Crystal  Space group  System  Method  Remark  Calculated band-gap energy [eV]
Ge6 Ho2 Ni1  Cmce, no. 64  ISPIN = 1  r²SCAN  4f levels left out  0.00